| crystal | case | functional | remark | result |
|---|---|---|---|---|
| Si-Si bond cleavage in Si(OH)3-SiH3 (a cluster model of silicon) by HF in aqueous solution | 4 further explicit waters, etchant at 1 mol/L, associative path | DLPNO-CCSD(T)/CBS//B3LYP-D4 plus ωB97M-V/SMD solvation | this method missed its lab check; the change with temperature is unreliable | log₁₀(k_TST/s⁻¹) per bond (80 °C, [etchant] = 1 M) 0.0 |
| Si–O bond cleavage in Si(OH)2F-OSiH3 (a cluster model of SiO2) by OH⁻ in aqueous solution | 2 further explicit waters, etchant at 1 mol/L, associative path | LC-ωPBE-D3(BJ)/SMD//B3LYP-D4 | this method missed its lab check; the change with temperature is unreliable | log₁₀(k_TST/s⁻¹) per bond (80 °C, [etchant] = 1 M) 3.9 |
| HF2⁻-induced B–O cleavage of the anionic cluster [B(OH)F2-OSiH3]⁻ (a borosilicate glass model) in water | 3 further explicit waters, etchant at 1 mol/L, dissociative path | LC-ωPBE-D3(BJ)/SMD//B3LYP-D4 | this method missed its lab check; the change with temperature is unreliable; continuum solvation is poor at so high a charge; rough, as its top isn't a saddle | log₁₀(k_TST/s⁻¹) per bond (80 °C, [etchant] = 1 M) -2.6 |
| the aqueous cleavage of the Si-H bond of SiH2(SiH3)-H (a cluster model of silicon) by HF2⁻ | 3 further explicit waters, etchant at 1 mol/L, associative path | LC-ωPBE-D3(BJ)/SMD//B3LYP-D4 | this method missed its lab check; the change with temperature is unreliable | log₁₀(k_TST/s⁻¹) per bond (80 °C, [etchant] = 1 M) 0.1 |
| aqueous oxidation of the Si-Si bond of SiH(OSiH3)(SiH3)-SiH3 (a cluster model of silicon's native oxide) by HO2⁻ | 3 further explicit waters, etchant at 1 mol/L, multistep oxidation | LC-ωPBE-D3(BJ)/SMD//B3LYP-D4 | this method missed its lab check; the change with temperature is unreliable | log₁₀(k_TST/s⁻¹) per bond (80 °C, [etchant] = 1 M) 6.0 |
| cleavage of the Ge–H bond in the Ge(SiH3)(OH)2–H cluster model of SiGe by HF2⁻ in aqueous solution | 3 further explicit waters, etchant at 1 mol/L, associative path | PBE0-D3(BJ)/SMD//B3LYP-D4 | this method missed its lab check; the change with temperature is unreliable; ωB97M-V's barriers for Ge and SiGe are far above those from measured etch rates | log₁₀(k_TST/s⁻¹) per bond (80 °C, [etchant] = 1 M) -4.2 |
| aqueous-phase Sn–O bond scission by HF + H3O⁺ in the SnO2 model cluster Sn(OH)3-OSn(OH)3 | 3 further explicit waters, etchant at 1 mol/L, its parts already together, a path on which the metal first binds the new group | ωB97M-V/C-PCM//B3LYP-D4 | this method missed its lab check; the change with temperature is unreliable; the metal has fewer neighbors than in many solids, so may react far more easily than its film; the metal may hold too few waters; ωB97M-V's barriers on metals are below measured ones; forms with a further bridge, which can be much lower, were left out | log10(k_Eyring/s⁻¹) per bond at 80 °C with 1 mol/L pre-associated etchant 6.0 |
| Si-Si scission by F⁻(aq) (Si model cluster: Si(OH)3-SiH3) | 4 further explicit waters, etchant at 1 mol/L, associative path | LC-ωPBE-D3(BJ)/SMD//B3LYP-D4 | this method missed its lab check; the change with temperature is unreliable | log₁₀(k_TST/s⁻¹) per bond (80 °C, [etchant] = 1 M) 1.7 |
| hydrolytic cleavage of the tin–oxygen bond of the SnO2 model compound Sn(OH)3-OSn(OH)3 by H3O⁺ in aqueous acid | 1 further explicit water, etchant at 1 mol/L, hydrolysis | r²SCAN-D4/SMD//B3LYP-D4 | this method missed its lab check; the change with temperature is unreliable; the metal has fewer neighbors than in many solids, so may react far more easily than its film; the metal may hold too few waters; with so few waters the separated reactants lie too high, so the etchant seems too reactive; ωB97M-V's barriers on metals are below measured ones; forms with a further bridge, which can be much lower, were left out | log₁₀(k_TST/s⁻¹) per bond (80 °C, [etchant] = 1 M) 7.0; log₁₀(k_TST/s⁻¹) per bond (160 °C, [etchant] = 1 M) 8.1 |
| hydrolytic cleavage of the silicon–oxygen bond of the SiO2 model compound Si(OH)2F-OSi(OH)3 by H3O⁺ in aqueous acid | 3 further explicit waters, etchant at 1 mol/L, associative path | LC-ωPBE-D3(BJ)/SMD//B3LYP-D4 | this method missed its lab check; the change with temperature is unreliable; probably too high, as the hydronium must stay beside the bond | log₁₀(k_TST/s⁻¹) per bond (80 °C, [etchant] = 1 M) -0.8; log₁₀(k_TST/s⁻¹) per bond (160 °C, [etchant] = 1 M) -0.6 |
| H3O⁺-assisted hydrolytic Si–C bond rupture in aqueous medium (Si(OH)3-CH2SiH3 cluster for SiC or SiCO) | 6 further explicit waters, etchant at 1 mol/L, direct path with no adduct | LC-ωPBE-D3(BJ)/SMD//B3LYP-D4 | this method missed its lab check; the change with temperature is unreliable; probably too high, as the hydronium must stay beside the bond | log₁₀(k_TST/s⁻¹) per bond (80 °C, [etchant] = 1 M) -12.0; log₁₀(k_TST/s⁻¹) per bond (160 °C, [etchant] = 1 M) -9.2 |
| cleavage of the Ga–P bond by HF in water for the Ga(OH)2(H2O)-PH2 cluster model of GaP | 3 further explicit waters, etchant at 1 mol/L, a path on which the metal first binds the new group | PBE0-D3(BJ)/SMD//B3LYP-D4 | this method missed its lab check; the change with temperature is unreliable; the metal has fewer neighbors than in many solids, so may react far more easily than its film; the metal may hold too few waters; ωB97M-V's barriers on metals are below measured ones | log₁₀(k_TST/s⁻¹) per bond (80 °C, [etchant] = 1 M) 3.2 |
| H3PO4-aided reaction of Si(NHSiH3)(NH2)2-NHSiH3 (SiN cluster model) with liquid water to break the Si-N bond | 3 further explicit waters, etchant at 1 mol/L, associative path | LC-ωPBE-D3(BJ)/SMD//B3LYP-D4 | this method missed its lab check; the change with temperature is unreliable; probably overstates the barrier, as another protonated group would leave first; ωB97M-V's Si-N barriers are far below those from measured etch rates | log₁₀(k_TST/s⁻¹) per bond (80 °C, [etchant] = 1 M) 7.3; log₁₀(k_TST/s⁻¹) per bond (160 °C, [etchant] = 1 M) 7.8 |
| cleavage of the Ge–Ge bond in Ge(GeH3)2(OH)-GeH3 (Ge cluster model) by HF in aqueous solution | 3 further explicit waters, etchant at 1 mol/L, direct path with no adduct | ωB97M-V/C-PCM//B3LYP-D4 | this method missed its lab check; the change with temperature is unreliable; ωB97M-V's barriers for Ge and SiGe are far above those from measured etch rates | log₁₀(k_TST/s⁻¹) per bond (80 °C, [etchant] = 1 M) -11.2 |
| cleavage of the Ta–O bond by HF in water for the TaO(OH)2-OTaO(OH)2 cluster model of Ta2O5 | 3 further explicit waters, etchant at 1 mol/L, a path on which the metal first binds the new group | r²SCAN-D4/SMD//B3LYP-D4 | this method missed its lab check; the change with temperature is unreliable; the metal has fewer neighbors than in many solids, so may react far more easily than its film; the metal may hold too few waters; ωB97M-V's barriers on metals are below measured ones; forms with a further bridge, which can be much lower, were left out | log₁₀(k_TST/s⁻¹) per bond (80 °C, [etchant] = 1 M) -0.9 |
| the aqueous cleavage of the Si-Si bond of Si(SiH3)F2-SiH3 (a cluster model of silicon) by H3PO4 | 3 further explicit waters, etchant at 1 mol/L, associative path | r²SCAN-D4/SMD//B3LYP-D4 | this method missed its lab check; the change with temperature is unreliable | log₁₀(k_TST/s⁻¹) per bond (80 °C, [etchant] = 1 M) -1.3; log₁₀(k_TST/s⁻¹) per bond (160 °C, [etchant] = 1 M) -0.6 |
| splitting of the silicon–hydrogen bond of Si(OSiH3)(SiH3)2–H (a cluster mimicking the native oxide film on silicon) by OH⁻ in water | 3 further explicit waters, etchant at 1 mol/L, associative path | r²SCAN-D4/SMD//B3LYP-D4 | this method missed its lab check; the change with temperature is unreliable; rough, as its top isn't a saddle | log₁₀(k_TST/s⁻¹) per bond (80 °C, [etchant] = 1 M) 6.2 |
| HF-induced Si–O bond scission in Si(CH3)3–OH (low-k OSG cluster model) in water | 3 further explicit waters, etchant at 1 mol/L, direct path with no adduct | PBE0-D3(BJ)/SMD//B3LYP-D4 | this method missed its lab check; the change with temperature is unreliable | log₁₀(k_TST/s⁻¹) per bond (80 °C, [etchant] = 1 M) -3.2 |
| NH3-aided reaction of Si(NHSiH3)3-NH2 (SiN cluster model) with liquid water to break the Si-N bond | 3 further explicit waters, etchant at 1 mol/L, associative path | ωB97M-V/C-PCM//B3LYP-D4 | this method missed its lab check; the change with temperature is unreliable; ωB97M-V's Si-N barriers are far below those from measured etch rates | log₁₀(k_TST/s⁻¹) per bond (80 °C, [etchant] = 1 M) -1.0 |
| the aqueous cleavage of the Si-O bond of Si(CH3)(OH)2-OSiH3 (a cluster model of a low-k organosilicate) by HO2⁻ (keeping its O-O bond) | 3 further explicit waters, etchant at 1 mol/L, associative path | ωB97M-V/C-PCM//B3LYP-D4 | this method missed its lab check; the change with temperature is unreliable | log₁₀(k_TST/s⁻¹) per bond (80 °C, [etchant] = 1 M) 3.7 |
| Ge-H scission by F⁻(aq) (SiGe model cluster: Ge(SiH3)3-H) | 3 further explicit waters, etchant at 1 mol/L, direct path with no adduct | LC-ωPBE-D3(BJ)/SMD//B3LYP-D4 | this method missed its lab check; the change with temperature is unreliable; a lower path may exist; ωB97M-V's barriers for Ge and SiGe are far above those from measured etch rates | log₁₀(k_TST/s⁻¹) per bond (80 °C, [etchant] = 1 M) -17.6 |
| the aqueous cleavage of the Si-C bond of Si(CH2SiH3)F2-CH2SiH3 (a cluster model of SiC or SiCO) by water | 3 further explicit waters, in pure water, direct path with no adduct | PBE0-D3(BJ)/SMD//B3LYP-D4 | this method missed its lab check; the change with temperature is unreliable | log10 of the per-bond transition state theory rate in s⁻¹ at 80 °C in pure H2O -13.0; log10 of the per-bond transition state theory rate in s⁻¹ at 160 °C in pure H2O -9.8 |
| aqueous-phase rupture of the Si–O linkage by H2O in tin silicate modeled as the cluster Si(OH)3-OSn(OH)3 | 3 further explicit waters, in pure water, associative path | PBE0-D3(BJ)/SMD//B3LYP-D4 | this method missed its lab check; the change with temperature is unreliable; the metal has fewer neighbors than in many solids, so may react far more easily than its film; the metal may hold too few waters; forms with a further bridge, which can be much lower, were left out | log10 of the per-bond transition state theory rate in s⁻¹ at 80 °C in pure H2O 2.8; log10 of the per-bond transition state theory rate in s⁻¹ at 160 °C in pure H2O 4.6 |
| cleavage of the Si–O bond in Si(OSiH3)(CH3)2-OSiH3, a molecular model of low-k organosilicate glass, by the HF2⁻ ion in water | 3 further explicit waters, etchant at 1 mol/L, associative path | r²SCAN-D4/SMD//B3LYP-D4 | this method missed its lab check; the change with temperature is unreliable | log₁₀(k_TST/s⁻¹) per bond (80 °C, [etchant] = 1 M) 0.0 |